DFT results

When ordered MoPdGe0.5Si0.5 (space group Pmc21, orthorhombic) is calculated with GGA-PBEsol, the DOS near E_F (about ±0.4 eV) is 0.767 states/eV per atom, the Hill shear modulus is 73.41 GPa, the aggregate Young's modulus Y (VRH) is 198.4 GPa, the isotropic Poisson ratio (VRH) is 0.351, the longitudinal acoustic velocity (polycrystalline average) is 5.746 km/s and the transverse acoustic velocity v_T in polycrystalline form is 2.751 km/s.
When ZrPt2Si3 (space group I4/mmm) is calculated with optPBE-vdW, the DOS near E_F (about ±0.4 eV) is 0.352 states/eV per atom.
When WGa12 (space group Im-3) (on the lattice of WAl12) is calculated with optB88-vdW, the DOS near E_F (about ±0.4 eV) is 0.309 states/eV per atom.
We ran DFT-LDA on Y6Ir3CoNi2Zn3 (space group Imm2) and found that its DOS near E_F (about ±0.4 eV) is 0.667 states/eV per atom.
We ran LDA+SOC on NbW3S7Se (space group P3m1, trigonal) (under 4 GPa pressure) and found that its DOS near E_F (about ±0.4 eV) is 0.223 states/eV per atom.
We ran HSE12s on Ca3Ta2O3Se4 (space group P63) (on the lattice of Ca3Ta2O3S4) (remark: doubtful: the average over energy may be far from the value at the Fermi level itself, and can even change the other way) and found that its DOS near E_F (about ±0.4 eV) is 0.218 states/eV per atom.
When Ir8Li3ZnGe4 (space group I4/mmm) is calculated with GAM, the DOS near E_F (about ±0.4 eV) is 0.236 states/eV per atom.
When Mo2Re2S7Se (space group P3m1) (at 0.5 GPa) is calculated with rVV10, the DOS near E_F (about ±0.4 eV) is 0.559 states/eV per atom.
We ran r2SCAN+rVV10 on Ta4WTe10 (space group R3m, rhombohedral) and found that its DOS near E_F (about ±0.4 eV) is 0.552 states/eV per atom.
When Ta4ReWMnCr (space group Pmm2) is calculated with WC, the DOS near E_F (about ±0.4 eV) is 0.588 states/eV per atom.
When HfCrAl6 (space group P4/mmm, tetragonal) (FM configuration) is calculated with HSE06 hybrid DFT, the DOS near E_F (about ±0.4 eV) is 0.253 states/eV per atom, the near-E_F spin polarization is -26.17 % and the largest atomic spin magnetic moment is 3.147 μB.
We ran r2SCAN+SOC on ReWTe4 (space group P-3m1, trigonal) and found that its DOS near E_F (about ±0.4 eV) is 0.325 states/eV per atom, its largest atomic spin magnetic moment is 0.955 μB and its max. abs. orbital moment on a single atom is 0.066 μB.
We ran GGA-PBEsol on CrAu3 (space group P63/mmc, hexagonal) (FM configuration) and found that its DOS near E_F (about ±0.4 eV) is 0.645 states/eV per atom, its near-E_F spin polarization is 33.08 % and its largest atomic spin magnetic moment is 3.589 μB.
We ran HSE06 hybrid DFT on ZrTaMo2S8 (space group Pmm2) (+2% biaxial strain in the (010) plane, other dimensions held) and found that its DOS near E_F (about ±0.4 eV) is 0.269 states/eV per atom.
When Nb3SnS5Se3 (space group P3m1, trigonal) (under 0.5 GPa pressure) is calculated with r2SCAN+rVV10, the DOS near E_F (about ±0.4 eV) is 0.484 states/eV per atom.
We ran HSE06 hybrid DFT on Mn3FeCo2Ni6 (space group Pmm2) (+2% biaxial strain in the (001) plane) and found that its DOS near E_F (about ±0.4 eV) is 0.378 states/eV per atom, its near-E_F spin polarization is -51.82 % and its largest atomic spin magnetic moment is 3.778 μB.
When Sr3Ta2TiO9 (space group P-3m1) (-2.4% uniaxial strain along [11-20]) is calculated with mBEEF, the DOS near E_F (about ±0.4 eV) is 0.229 states/eV per atom, the strain energy is 5.918 meV per atom and the σ (uniaxial, tension positive) is -5.952 GPa.
We ran rSCAN on L12 FePd3 (space group Pm-3m) (no spin) and found that its DOS near E_F (about ±0.4 eV) is 2.098 states/eV per atom and its energy relative to the ferromagnetically initialized state is 2306 meV per Fe atom.
We ran revTPSS on Ni2Cu7Sn3 (space group P3m1, trigonal) and found that its DOS near E_F (about ±0.4 eV) is 0.318 states/eV per atom.
When Mg2ScWO6 (space group R3, rhombohedral) (ordered R3 structure with 100% unlike-atom pairs) is calculated with SOGGA, the DOS near E_F (about ±0.4 eV) is 0.543 states/eV per atom.
When Pd9CoSn2 (space group P4/mmm, tetragonal) is calculated with GGA-PBEsol, the DOS near E_F (about ±0.4 eV) is 0.872 states/eV per atom, the near-E_F spin polarization is -32.12 % and the largest atomic spin magnetic moment is 2.136 μB.
When Hf3Zr2MnGaSb2 (space group Amm2, orthorhombic) (FM ordering) is calculated with TPSS, the DOS near E_F (about ±0.4 eV) is 0.595 states/eV per atom, the near-E_F spin polarization is 9.30 % and the largest atomic spin magnetic moment is 3.774 μB.
We ran r2SCAN+SOC on FeIr2Zn (space group P4/mmm) (+3% biaxial strain in the (001) plane, other dimensions held) and found that its DOS near E_F (about ±0.4 eV) is 0.727 states/eV per atom, its largest atomic spin magnetic moment is 3.101 μB and its max. abs. orbital moment on a single atom is 0.093 μB.
We ran HSE06 hybrid DFT on UWB4 (space group Cmmm, orthorhombic) and found that its DOS near E_F (about ±0.4 eV) is 0.264 states/eV per atom, its near-E_F spin polarization is -7.80 % and its largest atomic spin magnetic moment is 1.557 μB.